* YNi3Al9 (R32): r2SCAN spectral reflectance R(λ) at 450 nm 56 %, spectral reflectance R(λ) at 550 nm 52 %, spectral reflectance R(λ) at 633 nm 49 %, spectral reflectance R(λ) at 650 nm 49 %
* ZrTaCo (Fddd): r2SCAN spectral reflectance R(λ) at 450 nm 54 %, spectral reflectance R(λ) at 550 nm 56 %, spectral reflectance R(λ) at 633 nm 61 %, spectral reflectance R(λ) at 650 nm 62 %
* Sr2Ca2Ga3 (C2/m): r2SCAN spectral reflectance R(λ) at 450 nm 54 %, spectral reflectance R(λ) at 550 nm 59 %, spectral reflectance R(λ) at 633 nm 61 %, spectral reflectance R(λ) at 650 nm 60 %
* Ni3CoS4 (P-43m): r2SCAN spectral reflectance R(λ) at 450 nm 37 %, spectral reflectance R(λ) at 550 nm 44 %, spectral reflectance R(λ) at 633 nm 51 %, spectral reflectance R(λ) at 650 nm 53 %
* CaMgInSn (Pmmm): r2SCAN spectral reflectance R(λ) at 450 nm 66 %, spectral reflectance R(λ) at 550 nm 70 %, spectral reflectance R(λ) at 633 nm 73 %, spectral reflectance R(λ) at 650 nm 74 %
* LaAg2Sn (Fm-3m): r2SCAN spectral reflectance R(λ) at 450 nm 49 %, spectral reflectance R(λ) at 550 nm 53 %, spectral reflectance R(λ) at 633 nm 60 %, spectral reflectance R(λ) at 650 nm 61 %
* Ga2Al (P4/mmm): r2SCAN spectral reflectance R(λ) at 450 nm 74 %, spectral reflectance R(λ) at 550 nm 82 %, spectral reflectance R(λ) at 633 nm 86 %, spectral reflectance R(λ) at 650 nm 86 %
* TaNiZn (P-62m): r2SCAN spectral reflectance R(λ) at 450 nm 55 %, spectral reflectance R(λ) at 550 nm 55 %, spectral reflectance R(λ) at 633 nm 55 %, spectral reflectance R(λ) at 650 nm 55 %
* Ti5TaRu6 (Immm): r2SCAN spectral reflectance R(λ) at 450 nm 64 %, spectral reflectance R(λ) at 550 nm 58 %, spectral reflectance R(λ) at 633 nm 57 %, spectral reflectance R(λ) at 650 nm 56 %
* ThSb2 (P4/nmm): r2SCAN+rVV10 spectral reflectance R(λ) at 450 nm 50 %, spectral reflectance R(λ) at 550 nm 45 %, spectral reflectance R(λ) at 633 nm 42 %, spectral reflectance R(λ) at 650 nm 41 %
* LaZn2Al2 (I4/mmm): r2SCAN spectral reflectance R(λ) at 450 nm 59 %, spectral reflectance R(λ) at 550 nm 57 %, spectral reflectance R(λ) at 633 nm 55 %, spectral reflectance R(λ) at 650 nm 55 %
* Ti3Mo3Sb2 (R32): r2SCAN spectral reflectance R(λ) at 450 nm 60 %, spectral reflectance R(λ) at 550 nm 59 %, spectral reflectance R(λ) at 633 nm 59 %, spectral reflectance R(λ) at 650 nm 58 %